Computed values

We ran r2SCAN+rVV10 on Cr on W's site beside O on Se's site in free-standing monolayer 2H-WSe2 (remark: not checked against measurements) and found that its binding energy for neutral pair from neutral constituents (energy released on pairing) is -0.08 eV.